1. calcium copper oxide CaCu2O4 [I41/a], under biaxial strain of -4.5% in the (001) plane, other dimensions fixed: r2SCAN electron effective mass m* 2.33 m_e
2. BaCaTiSnO6 [I-4], in the unit cell of SrCaTiSnO6: revPBE electron effective mass m* 0.73 m_e
3. MgGeHf2O6 [R3]: rev-vdW-DF2 electron effective mass m* 1.83 m_e
4. scandium indium nitride Sc5In3N8 [Pmm2]: PW91 electron effective mass m* 0.35 m_e
5. Mg2GeSiN4 [Pc]: PBEsol electron effective mass m* 0.30 m_e
6. BaCaTi2O6 [P4/mmm], -1.6% uniaxial strain along [110]: PBE electron effective mass m* 0.60 m_e
7. lead zirconium titanium oxide Pb3ZrTi2O9 [P4mm]: PBE electron effective mass m* 0.99 m_e
8. BaSrHfTiO6 [Pmm2]: LDA electron effective mass m* 0.60 m_e
9. Sn2GeSiO8 [P2/m], under biaxial strain of +4.5% in the (001) plane, other dimensions fixed: PBE electron effective mass m* 0.16 m_e
10. Ge5Si3 [R3m]: PBEsol electron effective mass m* 0.27 m_e
11. Ga2CS [R3m], +2% [0001] uniaxial strain, lateral dimensions fixed: PBE electron effective mass m* 0.34 m_e
12. GeSi3 [P3m1]: PBEsol (remark: doubtful: the gap is so narrow that the bands may be inverted) electron effective mass m* 0.29 m_e
13. Li4ZrTiSi2O10 [P4mm], under biaxial strain of +1.2% in the (001) plane: PW91+U electron effective mass m* 2.01 m_e
14. As4Se4BrClI2, sheet, uniaxially strained by +1.5% along a shortest lattice vector: PBEsol (remark: doubtful: the k-points may have missed a band edge, or a crossing of bands) electron effective mass m* 0.23 m_e
15. tungsten molybdenum oxide W2MoO9 [Cmmm], +1.6% [001] uniaxial strain: PBE (remark: doubtful: the gap is so narrow that the bands may be inverted) electron effective mass m* 0.23 m_e
16. ScCuZr2O6 [I-42m]: PBEsol electron effective mass m* 0.45 m_e
17. HfGeO4 [P-4m2]: PBE electron effective mass m* 0.26 m_e
18. Mo2SSe3 [P-3m1], +1.5% biaxial strain in the (0001) plane: r²SCAN+D3(BJ) electron effective mass m* 0.64 m_e
19. baddeleyite-type hafnium oxide, under biaxial strain of -2% in the (001) plane: PW91 electron effective mass m* 1.54 m_e
20. barium strontium tin oxide BaSr2Sn3O9 [P4/mmm]: PBE electron effective mass m* 0.17 m_e
21. Ga4As3P [Cm]: LDA electron effective mass m* 0.06 m_e; vs observed: GaP0.25As0.75 (alloy, F-43m): electron mass = 0.15 m_e (5.7e+18 carriers per cm³, 300 K, n-type, reflectivity and Faraday rotation)
22. zinc metastannate [R3c]: PBE electron effective mass m* 0.17 m_e
23. Y2Bi2Se3Te3 [Cm], under biaxial strain of -4.5% in the (100) plane: r²SCAN+D3(BJ) (remark: doubtful) electron effective mass m* 0.64 m_e
24. tantalum niobium vanadium oxide TaNb2VO10 [Pm]: PBEsol+U (remark: doubtful: the differences between the cells may be largely numerical noise or rounding) electron effective mass m* 1.46 m_e